GaAlAsBi (I2_12_12_1, No. 24), on the lattice of GaAlAsSb by PET-OMAD-S (machine-learned potential) → shear modulus (Hill average) 27.18 GPa, Young's modulus (Hill average) 71.28 GPa, Poisson's ratio (Hill average) 0.311, longitudinal speed of sound in a polycrystal 4.011 km/s, transverse speed of sound in a polycrystal 2.101 km/s, elastic Debye temperature 237.2 K